DFT results

HSE06 predicts that phosphorus at the sulfur position in Ba2TiS4 (P2_1/m) (site multiplicity 2, Wyckoff letter e, coordinates 0.63 0.25 0.95) has an ε(+3/+1) − E_v of 0.75 eV, an E_c − ε(+3/+1) of 2.55 eV, an ε(+1/-1) − E_v of 1.67 eV and an E_c − ε(+1/-1) of 1.63 eV.

r²SCAN with HSE06 band edges gives indium on the arsenic site in Li4InAsO6 (C2) an ε(-1/-2) − E_v of 1.60 eV and an E_c − ε(-1/-2) of 3.29 eV.

HSE06 gives a nitrogen vacancy in orthorhombic beryllium silicon nitride (4a (0.08, 0.62, 0.37)) an ε(-1/-2) − E_v of 5.73 eV, an E_c − ε(-1/-2) of 0.77 eV, an ε(-2/-3) − E_v of 6.30 eV and an E_c − ε(-2/-3) of 0.20 eV.

HSE06 predicts that interstitial hydrogen in OsGa3 (P4_2/mnm) has an ε(+1/-1) − E_v of 0.94 eV and an E_c − ε(+1/-1) of 0.21 eV.